DFT results

According to DFT-r2SCAN, the (10-10) facet of hexagonal Mg2Cu3Si (P6_3/mmc) (outermost layer Mg2Cu, subsurface 2 Cu) has a surface energy of 1.33 J/m2. According to r²SCAN+rVV10, the (1 0 0) facet of monoclinic CuMnTe4 (P2/m) (outermost layer Te, subsurface Te and CuMn) has a surface energy of 0.28 J/m2. According to DFT-r2SCAN, the (1 1 0) facet of orthorhombic MnAl6 (outermost layer Al, subsurface 2 Al) has a surface energy of 1.29 J/m2. According to r²SCAN+rVV10, the (1 0 0) facet of orthorhombic CrSbSe3 (Pnma) (outermost layer Sb, subsurface Se, Se, Cr and 2 Se) has a surface energy of 0.53 J/m2.